DFT results

compound & case & theory & remark & result \\
\hline
gas-phase dissociation Mo(CO)5(SMe2)⁺ → Mo(CO)4(SMe2)⁺ + CO & - & ωB97M-V//ωB97X-D3(BJ) & not checked against measurements; far from the other functionals & 0 K dissociation energy 1.34 eV \\
boundary diffusion of Mn in hcp Ru along the (11$\bar{2}$4)[1$\bar{1}$00] symmetric tilt boundary & - & DFT-PBEsol & the same calculation in r2SCAN missed its lab check & [1$\bar{1}$00] diffusion activation energy, migration plus any defect formation 2.76 eV; [22$\bar{4}$$\bar{3}$] diffusion activation energy, migration plus any defect formation 2.05 eV; activation energy in the easiest direction minus the bulk value -3.21 eV; Q$_{gb}$ − Q$_{v}$ + E$_{seg}$ (minimum over directions, E$_{seg}$ < 0 for segregation) -3.31 eV \\
a-In–Ga–Zn–O with cation ratio In:Ga:Zn = 2:1:3 & O atom (neighbours Ga at 1.84 Å (which has 4 O), In at 2.08 Å (6 O), In at 2.17 Å (6 O)), defect-free, melt-quenched sample 6, broadened by 1 eV, energy scale aligned to the experimental peak of ZnO & r2SCAN with a full core hole & not checked against measurements; a learned potential made the glass & O K-edge absorption cross section at the 1st of 3 peaks 1.23 Mb; O K-edge XAS intensity at the top of peak 2 of 3 (as a cross section) 0.86 Mb; O K-edge XANES intensity at the top of peak 3 of 3 (as a cross section) 0.44 Mb \\
gas-phase ligand exchange PtH2(CH3)Cp + BH3 → PtH3Cp + BH2CH3 & - & transition-state theory with Eckart tunneling on ωB97M-V//ωB97X-D3(BJ) & not checked against measurements; a lower saddle may exist; part of the path wasn't followed, so the barrier may be higher & log₁₀ reaction probability per collision (100 °C, high-pressure limit) -13.7; log₁₀ reaction probability per collision (200 °C, high-pressure limit) -11.7; log₁₀ reaction probability per collision (300 °C, high-pressure limit) -10.4; log₁₀ reaction probability per collision (400 °C, high-pressure limit) -9.4 \\